PET-MAD-S 1.6 (machine-learned potential) run on Pd₇Ag₆ [R3̄m, #166] finished: Hill shear modulus = 30.21 GPa, E_VRH = 83.79 GPa, elastic modulus C11 = 186.7 GPa, elastic modulus C12 = 101.3 GPa, elastic modulus C13 = 82.72 GPa, elastic modulus C33 = 201.6 GPa
SevenNet-0 (machine-learned potential) run on Ba8SrCa3N4Bi4 [I4/mmm] finished: Hill shear modulus = 20.03 GPa, E_VRH = 51.72 GPa, frequency of the highest optical mode at Γ in the computed cell = 367.0 cm-1, formation energy referenced to the P4/mmm phases of Ba₂SrNBi and Ba₂CaNBi = -0.453 meV per atom, Poisson's ratio (Hill) = 0.291, isotropic aggregate VP = 3.476 km/s
DFT (PBEsol) run on In₂V₂O₇ [C2/m, #12] finished: Hill shear modulus = 46.48 GPa, E_VRH = 125.7 GPa, largest local magnetic moment (spin contribution) = 0.767 μB, Poisson's ratio (Hill) = 0.352, isotropic aggregate VP = 6.350 km/s, polycrystalline transverse sound velocity = 3.038 km/s
hybrid DFT (HSE06) run on ordered Mg₂Sn₀.₅Ge₀.₅O₄ [F4̄3m, #216] finished: Hill shear modulus = 86.84 GPa, E_VRH = 221.7 GPa, formation energy referenced to the Fd3̄m phases of Mg₂GeO₄ and Mg₂SnO₄ = 12.02 meV per atom, Poisson's ratio (Hill) = 0.277, isotropic aggregate VP = 7.783 km/s, polycrystalline transverse sound velocity = 4.325 km/s
PET-OMAD-S (machine-learned potential) run on Mg₂Y₃In [P4/mmm, #123] finished: Hill shear modulus = 20.50 GPa, E_VRH = 53.58 GPa, elastic modulus C11 = 54.66 GPa, elastic modulus C12 = 43.17 GPa, elastic modulus C13 = 41.27 GPa, elastic modulus C33 = 54.91 GPa
GFN1-xTB (tight binding) run on Al₃BP₄ [Cm, #8] finished: Hill shear modulus = 41.98 GPa, E_VRH = 108.0 GPa, Poisson's ratio (Hill) = 0.286, Vickers hardness (empirical model) = 6.339 GPa, isotropic aggregate VP = 7.713 km/s, polycrystalline transverse sound velocity = 4.224 km/s
PET-MAD-S 1.6 (machine-learned potential) run on MoPt2Ge3 [Pmc21] finished: Hill shear modulus = 76.65 GPa, E_VRH = 197.6 GPa, Poisson's ratio (Hill) = 0.289, isotropic aggregate VP = 4.600 km/s, polycrystalline transverse sound velocity = 2.506 km/s, Debye temperature from elastic constants = 330.5 K
PET-OMat-S (machine-learned potential) run on LaPtGe₂ [Cmcm, #63] finished: Hill shear modulus = 39.02 GPa, E_VRH = 102.7 GPa, frequency of the highest optical mode at Γ in the computed cell = 227.9 cm-1, Poisson's ratio (Hill) = 0.316, isotropic aggregate VP = 3.958 km/s, polycrystalline transverse sound velocity = 2.054 km/s
PET-MAD-S 1.6 (machine-learned potential) run on Zr₄Ti₄Zn₄GaSi₃ [I222, #23] finished: Hill shear modulus = 53.95 GPa, E_VRH = 140.1 GPa, frequency of the highest optical mode at Γ in the computed cell = 328.9 cm-1, formation energy referenced to the I4̄m2 phases of ZrTiZnGa and ZrTiZnSi = -3.039 meV per atom, Poisson's ratio (Hill) = 0.298, isotropic aggregate VP = 5.543 km/s
SevenNet-0 (machine-learned potential) run on W₆Ni₇ [R3̄m, #166] finished: Hill shear modulus = 79.66 GPa, E_VRH = 218.8 GPa, elastic modulus C11 = 408.3 GPa, elastic modulus C12 = 226.9 GPa, elastic modulus C13 = 215.3 GPa, elastic modulus C33 = 470.6 GPa
DFT (PBEsol) run on Sr2SbSnP [P21/m] finished: Hill shear modulus = 12.78 GPa, E_VRH = 34.06 GPa, Poisson's ratio (Hill) = 0.333, isotropic aggregate VP = 3.334 km/s, polycrystalline transverse sound velocity = 1.669 km/s
PET-OMat-S (machine-learned potential) run on ordered Hf₂Ge₀.₅Si₀.₅ [I422, #97] finished: Hill shear modulus = 89.26 GPa, E_VRH = 218.9 GPa, elastic modulus C11 = 233.8 GPa, elastic modulus C12 = 84.51 GPa, elastic modulus C13 = 81.02 GPa, elastic modulus C33 = 239.6 GPa